crystal; space group; system; theory; remark; result; experiment
ordered AgTe₀.₅S₀.₅; #36; -; HSE06; doubtful: it includes the strain energy of another functional's geometry; energy of formation -0.05 eV per atom; -
U2RuGa8; P4/mmm; +2.4% uniaxial strain along [001], other dimensions held; PBEsol; not the ground state; calculated band gap 0.00 eV; -
WIr₂; #12; -; PBEsol; -; density of states within about 0.2 eV of the Fermi level 0.781 states/eV per atom; -
MnRh; #221; spins parallel; EV93; -; "density of states within about 0.4 eV of the Fermi level 0.747 states/eV per atom; spin polarisation near the Fermi level 75.49 %; largest spin moment on one atom 3.490 μB"; MnRh (tetragonal CuAu (L1_0) type, P4/mmm): ordered moment = 2.3 μB (for Mn, 77 K, neutron diffraction)
Zr3PbC; Cmcm; +0.8% biaxial strain in the (010) plane; r2SCAN; -; "longest distance from C to its first shell of neighbours 2.359 Å; strain normal to the (010) plane -1.118 %"; -
Ta2IrAl5; C2/m; +3.6% uniaxial strain along [010]; HSE06; -; volume 16.1 Å³ per atom; -
Sb₂Ga₂SSe₅; #164; +1% uniaxial strain along [11-20], other dimensions held; PBEsol+D3(BJ); -; density of states within about 0.2 eV of the Fermi level 0.182 states/eV per atom; -
Pb₈S₅SeTe₂; #10; -; HSE06; -; "lattice constant a 7.511 Å; lattice constant b 4.337 Å; lattice constant c 14.38 Å; density 7.746 g/cm³; mean distance to the nearest neighbour 3.016 Å; β of the conventional cell 99.97 °"; -
Ga₅Al₂As₅Sb₂; #160; +3% uniaxial strain along [0001]; PET-OMAD-S+D3(BJ) (machine-learned potential); -; volume 24.0 Å³ per atom; -
Cs₂SrF₄; #139; -; HSE06; -; calculated smallest direct gap 7.716 eV; -
Hf₂Ta₃Si₄; #14; -; LDA; -; density of states within about 0.4 eV of the Fermi level 0.349 states/eV per atom; -
Cu₂HgSiTe₃S; #7; -; PET-MAD-S 1.6+D3(BJ) (machine-learned potential); without LO-TO splitting; top optical phonon 463 cm⁻¹; -